Calculated properties

Q: What does a test of r2SCAN's magnetic order (no splitting calculated) give for RuAuLa2O6 in Pnnm, #58?
A: The HSE06-calculated average altermagnetic (AM) splitting of opposite-spin bands is 0.000 eV.

Task: estimate the a test of r2SCAN's magnetic order (no splitting calculated) result for double perovskite RuNiLa2O6.
Answer: HSE06-calculated average altermagnetic (AM) splitting of opposite-spin bands 0.000 eV